First-principles data

tetragonal BaZrO2Se [P4/mmm], at 2.5 GPa by PET-MAD-S 1.6 (machine-learned potential) -> cell volume per atom 19.1 Å³ per atom